Simulation summary

compound	symmetry	functional	result
NbNiCsO₂F₄	C2	r2SCAN+U	density-of-states mass of conduction electrons 4.8 mₑ; conduction band effective density of states N_c at 300 K 2.7e+20 cm⁻³; energy distance to the next-lowest conduction band with the same spin orientation 0.00 eV; effective mass of holes 9.0 mₑ; hole density-of-states effective mass 14 mₑ; effective density of states at the valence band edge at 300 K 1.3e+21 cm⁻³
AgSeO₄	C2/c	r²SCAN	EFG tensor eigenvalue V_zz for Ag -3.09 ×10²¹ V/m²; η_Q(Ag) 0.71; EFG tensor eigenvalue V_zz for Se -0.85 ×10²¹ V/m²; η_Q(Se) 0.05
CaGaGe	C2/m	r²SCAN	ratio of absorption cross-section to particle volume for a small sphere suspended in water at wavelengths of 400 to 700 nm 9.4 μm²/μm³; ratio of absorption cross-section to particle volume for a small sphere suspended in water at wavelengths of 700 to 1350 nm 3.7 μm²/μm³
Al₃Sr₇N₂	Cmmm	r²SCAN	PDOS(E_F) of strontium 4d orbitals per eV per atom of Sr 0.37; PDOS(E_F) of aluminum 3p orbitals per eV per atom of Al 0.89; PDOS(E_F) of nitrogen 2p orbitals per eV per atom of N 0.094